Relaxed structures from a DFT study of acetic acid adsorbed on bare Ni(100)

They can include metastable forms and reference structures, such as a clean host or a free molecule. Learned potentials proposed many of the starting structures, and made any amorphous part.

A slab (C2H4Ni64O2, net moment 47.9 μB), relaxed in r2SCAN+rVV10 with the first 32 atoms held:
72
Lattice="9.8011 0 0 0 9.8011 0 0 0 26" pbc="T T F"
Ni 1.225 1.225 5
Ni 3.675 1.225 5
Ni 6.126 1.225 5
Ni 8.576 1.225 5
Ni 1.225 3.675 5
Ni 3.675 3.675 5
Ni 6.126 3.675 5
Ni 8.576 3.675 5
Ni 1.225 6.126 5
Ni 3.675 6.126 5
Ni 6.126 6.126 5
Ni 8.576 6.126 5
Ni 1.225 8.576 5
Ni 3.675 8.576 5
Ni 6.126 8.576 5
Ni 8.576 8.576 5
Ni 0 0 6.733
Ni 2.45 0 6.733
Ni 4.901 0 6.733
Ni 7.351 0 6.733
Ni 0 2.45 6.733
Ni 2.45 2.45 6.733
Ni 4.901 2.45 6.733
Ni 7.351 2.45 6.733
Ni 0 4.901 6.733
Ni 2.45 4.901 6.733
Ni 4.901 4.901 6.733
Ni 7.351 4.901 6.733
Ni 0 7.351 6.733
Ni 2.45 7.351 6.733
Ni 4.901 7.351 6.733
Ni 7.351 7.351 6.733
Ni 1.218 1.234 8.489
Ni 3.678 1.223 8.48
Ni 6.133 1.212 8.494
Ni 8.575 1.226 8.501
Ni 1.239 3.689 8.493
Ni 3.683 3.686 8.481
Ni 6.128 3.678 8.494
Ni 8.584 3.667 8.48
Ni 1.238 6.134 8.509
Ni 3.676 6.136 8.522
Ni 6.119 6.121 8.516
Ni 8.576 6.12 8.481
Ni 1.226 8.578 8.486
Ni 3.666 8.557 8.508
Ni 6.105 8.552 8.516
Ni 8.566 8.589 8.476
Ni 2.451 0.046 10.147
Ni 4.898 2.416 10.145
Ni 2.459 2.477 10.147
Ni 7.394 4.893 10.146
Ni 7.362 7.348 10.149
Ni 9.758 7.351 10.129
Ni 0.011 2.465 10.158
Ni 7.348 2.455 10.159
Ni 4.945 4.807 10.244
Ni 0.025 4.905 10.152
Ni 0.005 9.794 10.156
Ni 4.889 9.789 10.163
Ni 7.344 9.79 10.161
Ni 2.48 4.912 10.279
Ni 4.907 7.356 10.304
Ni 2.355 7.456 10.277
O 4.534 5.989 11.709
C 3.254 5.627 11.934
O 2.509 6.857 12.19
H 1.604 6.61 12.438
H 3.679 3.77 12.902
C 3.071 4.656 13.08
H 2.029 4.345 13.173
H 3.396 5.14 14.008

A slab (C2H4Ni64O2, net moment 48.1 μB), relaxed in r2SCAN+rVV10 with the first 32 atoms held:
72
Lattice="9.8011 0 0 0 9.8011 0 0 0 26" pbc="T T F"
Ni 1.225 1.225 5
Ni 3.675 1.225 5
Ni 6.126 1.225 5
Ni 8.576 1.225 5
Ni 1.225 3.675 5
Ni 3.675 3.675 5
Ni 6.126 3.675 5
Ni 8.576 3.675 5
Ni 1.225 6.126 5
Ni 3.675 6.126 5
Ni 6.126 6.126 5
Ni 8.576 6.126 5
Ni 1.225 8.576 5
Ni 3.675 8.576 5
Ni 6.126 8.576 5
Ni 8.576 8.576 5
Ni 0 0 6.733
Ni 2.45 0 6.733
Ni 4.901 0 6.733
Ni 7.351 0 6.733
Ni 0 2.45 6.733
Ni 2.45 2.45 6.733
Ni 4.901 2.45 6.733
Ni 7.351 2.45 6.733
Ni 0 4.901 6.733
Ni 2.45 4.901 6.733
Ni 4.901 4.901 6.733
Ni 7.351 4.901 6.733
Ni 0 7.351 6.733
Ni 2.45 7.351 6.733
Ni 4.901 7.351 6.733
Ni 7.351 7.351 6.733
Ni 1.241 1.241 8.498
Ni 3.682 1.238 8.487
Ni 6.128 1.225 8.494
Ni 8.586 1.217 8.484
Ni 1.236 3.684 8.503
Ni 3.675 3.684 8.519
Ni 6.12 3.667 8.509
Ni 8.577 3.671 8.48
Ni 1.226 6.128 8.486
Ni 3.666 6.108 8.508
Ni 6.106 6.104 8.509
Ni 8.568 6.138 8.478
Ni 1.219 8.586 8.49
Ni 3.678 8.577 8.483
Ni 6.133 8.564 8.494
Ni 8.574 8.577 8.501
Ni 7.393 2.445 10.144
Ni 7.358 4.897 10.144
Ni 9.752 4.903 10.136
Ni 2.452 7.39 10.143
Ni 4.897 9.767 10.148
Ni 0.012 0.012 10.158
Ni 2.46 0.026 10.15
Ni 7.347 0.004 10.16
Ni 4.949 2.359 10.248
Ni 0.025 2.454 10.153
Ni 0.005 7.348 10.155
Ni 4.889 7.337 10.162
Ni 7.342 7.339 10.161
Ni 2.475 2.487 10.283
Ni 4.919 4.906 10.294
Ni 2.338 4.991 10.277
O 4.553 3.545 11.711
C 3.238 3.244 11.916
O 2.523 4.496 12.189
H 3.156 5.09 12.627
H 3.533 1.353 12.882
C 3.002 2.287 13.064
H 1.939 2.082 13.178
H 3.382 2.741 13.988

A slab (C2H4Ni64O2, net moment 48.1 μB), relaxed in r2SCAN+rVV10 with the first 32 atoms held:
72
Lattice="9.8011 0 0 0 9.8011 0 0 0 26" pbc="T T F"
Ni 1.225 1.225 5
Ni 3.675 1.225 5
Ni 6.126 1.225 5
Ni 8.576 1.225 5
Ni 1.225 3.675 5
Ni 3.675 3.675 5
Ni 6.126 3.675 5
Ni 8.576 3.675 5
Ni 1.225 6.126 5
Ni 3.675 6.126 5
Ni 6.126 6.126 5
Ni 8.576 6.126 5
Ni 1.225 8.576 5
Ni 3.675 8.576 5
Ni 6.126 8.576 5
Ni 8.576 8.576 5
Ni 0 0 6.733
Ni 2.45 0 6.733
Ni 4.901 0 6.733
Ni 7.351 0 6.733
Ni 0 2.45 6.733
Ni 2.45 2.45 6.733
Ni 4.901 2.45 6.733
Ni 7.351 2.45 6.733
Ni 0 4.901 6.733
Ni 2.45 4.901 6.733
Ni 4.901 4.901 6.733
Ni 7.351 4.901 6.733
Ni 0 7.351 6.733
Ni 2.45 7.351 6.733
Ni 4.901 7.351 6.733
Ni 7.351 7.351 6.733
Ni 1.227 1.225 8.502
Ni 3.673 1.223 8.494
Ni 6.127 1.226 8.497
Ni 8.576 1.225 8.5
Ni 1.222 3.665 8.474
Ni 3.68 3.685 8.494
Ni 6.122 3.687 8.501
Ni 8.576 3.668 8.478
Ni 1.224 6.126 8.488
Ni 3.687 6.128 8.53
Ni 6.117 6.128 8.535
Ni 8.575 6.126 8.492
Ni 1.224 8.585 8.477
Ni 3.682 8.562 8.505
Ni 6.121 8.563 8.508
Ni 8.577 8.583 8.479
Ni 2.415 4.886 10.135
Ni 7.389 4.89 10.149
Ni 2.414 7.36 10.143
Ni 4.9 0.021 10.173
Ni 4.894 2.433 10.174
Ni 0.002 2.456 10.165
Ni 2.458 2.457 10.166
Ni 7.347 2.453 10.164
Ni 0.003 4.898 10.16
Ni 0.004 7.353 10.162
Ni 7.389 7.362 10.152
Ni 0.001 9.796 10.165
Ni 2.454 9.796 10.165
Ni 7.349 9.799 10.164
Ni 4.901 4.814 10.265
Ni 4.899 7.432 10.289
O 4.864 6.059 11.829
H 3.916 4.076 12.415
C 4.258 5.859 12.9
O 3.799 4.674 13.202
H 3.077 7.463 13.499
H 4.792 7.672 13.843
C 3.978 6.95 13.856
H 3.792 6.565 14.855

A slab (C2H4Ni64O2, net moment 39.8 μB), relaxed in rev-vdW-DF2 with the first 32 atoms held:
72
Lattice="9.8913 0 0 0 9.8913 0 0 0 26.2392" pbc="T T F"
Ni 1.236 1.236 5.046
Ni 3.709 1.236 5.046
Ni 6.182 1.236 5.046
Ni 8.655 1.236 5.046
Ni 1.236 3.709 5.046
Ni 3.709 3.709 5.046
Ni 6.182 3.709 5.046
Ni 8.655 3.709 5.046
Ni 1.236 6.182 5.046
Ni 3.709 6.182 5.046
Ni 6.182 6.182 5.046
Ni 8.655 6.182 5.046
Ni 1.236 8.655 5.046
Ni 3.709 8.655 5.046
Ni 6.182 8.655 5.046
Ni 8.655 8.655 5.046
Ni 0 0 6.795
Ni 2.473 0 6.795
Ni 4.946 0 6.795
Ni 7.419 0 6.795
Ni 0 2.473 6.795
Ni 2.473 2.473 6.795
Ni 4.946 2.473 6.795
Ni 7.419 2.473 6.795
Ni 0 4.946 6.795
Ni 2.473 4.946 6.795
Ni 4.946 4.946 6.795
Ni 7.419 4.946 6.795
Ni 0 7.419 6.795
Ni 2.473 7.419 6.795
Ni 4.946 7.419 6.795
Ni 7.419 7.419 6.795
Ni 3.709 1.235 8.55
Ni 8.659 6.177 8.546
Ni 8.643 8.666 8.55
Ni 1.23 1.247 8.558
Ni 6.187 1.226 8.559
Ni 8.655 1.238 8.566
Ni 1.253 3.726 8.567
Ni 3.716 3.718 8.558
Ni 6.18 3.713 8.568
Ni 8.665 3.703 8.556
Ni 1.252 6.188 8.566
Ni 3.711 6.192 8.576
Ni 6.177 6.176 8.569
Ni 3.701 8.639 8.581
Ni 6.155 8.629 8.586
Ni 1.24 8.658 8.558
Ni 2.471 0.052 10.245
Ni 4.944 2.436 10.241
Ni 2.478 2.498 10.246
Ni 7.468 4.942 10.242
Ni 7.432 7.416 10.242
Ni 9.849 7.418 10.224
Ni 0.005 2.48 10.257
Ni 7.416 2.473 10.255
Ni 4.995 4.866 10.322
Ni 0.031 4.952 10.25
Ni 2.388 7.507 10.328
Ni -0.001 9.889 10.254
Ni 4.938 9.885 10.254
Ni 7.413 9.887 10.258
Ni 2.512 4.972 10.366
Ni 4.959 7.421 10.374
O 4.573 6.052 11.787
C 3.282 5.708 12.033
O 2.552 6.95 12.291
H 1.632 6.709 12.535
H 3.694 3.831 12.998
C 3.104 4.737 13.187
H 2.051 4.445 13.303
H 3.46 5.217 14.115

A slab (C2H4Ni64O2, net moment 39.9 μB), relaxed in vdW-DF2 with the first 32 atoms held:
72
Lattice="10.2343 0 0 0 10.2343 0 0 0 27.1492" pbc="T T F"
Ni 1.279 1.279 5.221
Ni 3.837 1.279 5.221
Ni 6.397 1.279 5.221
Ni 8.955 1.279 5.221
Ni 1.279 3.837 5.221
Ni 3.837 3.837 5.221
Ni 6.397 3.837 5.221
Ni 8.955 3.837 5.221
Ni 1.279 6.397 5.221
Ni 3.837 6.397 5.221
Ni 6.397 6.397 5.221
Ni 8.955 6.397 5.221
Ni 1.279 8.955 5.221
Ni 3.837 8.955 5.221
Ni 6.397 8.955 5.221
Ni 8.955 8.955 5.221
Ni 0 0 7.031
Ni 2.558 0 7.031
Ni 5.118 0 7.031
Ni 7.676 0 7.031
Ni 0 2.558 7.031
Ni 2.558 2.558 7.031
Ni 5.118 2.558 7.031
Ni 7.676 2.558 7.031
Ni 0 5.118 7.031
Ni 2.558 5.118 7.031
Ni 5.118 5.118 7.031
Ni 7.676 5.118 7.031
Ni 0 7.676 7.031
Ni 2.558 7.676 7.031
Ni 5.118 7.676 7.031
Ni 7.676 7.676 7.031
Ni 3.839 1.279 8.843
Ni 8.96 6.391 8.841
Ni 8.939 8.968 8.844
Ni 1.272 1.295 8.851
Ni 6.403 1.264 8.854
Ni 8.955 1.281 8.863
Ni 6.395 3.841 8.865
Ni 8.969 3.831 8.851
Ni 1.303 3.862 8.867
Ni 3.846 3.851 8.854
Ni 1.304 6.405 8.875
Ni 3.838 6.406 8.886
Ni 6.388 6.386 8.871
Ni 3.825 8.934 8.882
Ni 6.36 8.921 8.892
Ni 1.283 8.958 8.853
Ni -0.001 0 10.601
Ni 2.554 0.072 10.591
Ni 5.118 2.511 10.586
Ni 0.009 2.568 10.604
Ni 2.567 2.59 10.594
Ni 7.675 2.558 10.602
Ni 0.038 5.124 10.6
Ni 7.737 5.109 10.588
Ni 7.686 7.67 10.591
Ni 10.18 7.68 10.57
Ni 5.106 10.226 10.605
Ni 7.669 10.228 10.606
Ni 5.196 4.999 10.685
Ni 5.131 7.69 10.747
Ni 2.436 7.824 10.707
Ni 2.599 5.128 10.763
O 4.699 6.229 12.17
C 3.414 5.89 12.458
O 2.673 7.173 12.698
H 1.78 6.954 13.026
H 3.826 4.05 13.502
C 3.256 4.963 13.666
H 2.21 4.694 13.824
H 3.641 5.473 14.556
